Computed values

According to r2SCAN meta-GGA, MoPd6Ag [P4/mmm] has a formation energy of -0.1 eV/atom.